First-principles data

[B3LYP-D4/C-PCM with 12 explicit outer waters] [YCl2(OH)(H2O)4] species in an aqueous medium, pentagonal-bipyramidal environment, total spin 0 (remark: a species may have a lower form): average Y–Cl bond length = 2.796 angstrom, average Y–O distance to the hydroxo ligands = 2.199 angstrom, mean Y–O(water) bond distance = 2.403 angstrom, count of donated hydrogen bonds to outer-sphere water = 8, H-bond count with outer waters (solute as acceptor) = 8